Calculated properties

formula	space group	theory	mixing energy relative to Cs2WO2F4 and K2WO2F4 in the C2/m structure [meV atom⁻¹]
CsKWO2F4	No. 8	optB88-vdW	19.46